compound; space group; system; theory; remark; result
TiRhP; #157; phosphorus-site arsenic (next to 6 Rh and 3 Ti), 1 of 9 replaced; DFT-LDA; -; electronic density of states near the Fermi level (within about 0.4 eV) 0.679 states/eV per atom
lead dioxide (PbO2); #62; -; r2SCAN meta-GGA; doubtful: the average over energy may be far from the value at the Fermi level itself, and can even change the other way; electronic density of states near the Fermi level (within about 0.4 eV) 0.540 states/eV per atom
copper tungstate (CuWO4); #14; tungsten-site tantalum, 1 of 4 replaced; GGA-PBEsol; "not the ground state; doubtful: the moment doesn't fit the electron count, so bands are partly filled on this k-mesh"; "electronic density of states near the Fermi level (within about 0.4 eV) 0.370 states/eV per atom; spin polarization near the Fermi level -4.56 %; total spin moment m_s of the cell 2.791 μB; highest spin moment of any atom 0.505 μB"
Sc2HfPt9; P4/mmm; neutral Sc vacancy, 24-atom cell; SCAN; -; electronic density of states near the Fermi level (within about 0.4 eV) 0.616 states/eV per atom
MnPd5As; #123; neutral palladium monovacancy (11-fold site), 28 atoms/cell; MS-B86bl; -; "electronic density of states near the Fermi level (within about 0.4 eV) 0.353 states/eV per atom; spin polarization near the Fermi level 25.26 %; total spin moment m_s of the cell 18.25 μB; highest spin moment of any atom 4.198 μB"
VMnIrNi; #47; vanadium-site iron, 1 of 8 replaced; r2SCAN meta-GGA; doubtful; "electronic density of states near the Fermi level (within about 0.4 eV) 0.789 states/eV per atom; spin polarization near the Fermi level -31.27 %; total spin moment m_s of the cell 25.26 μB; highest spin moment of any atom 3.502 μB"
Ba2MnO4; #139; barium-site cesium, 1 of 10 replaced; HSE12s; not the ground state; "electronic density of states near the Fermi level (within about 0.4 eV) 0.108 states/eV per atom; spin polarization near the Fermi level -80.17 %; total spin moment m_s of the cell 16 μB; highest spin moment of any atom 2.812 μB"
TaW3Se8; #44; selenium-site bromine (site 4 of 4), 1 of 16 replaced; optB88-vdW; -; electronic density of states near the Fermi level (within about 0.4 eV) 0.201 states/eV per atom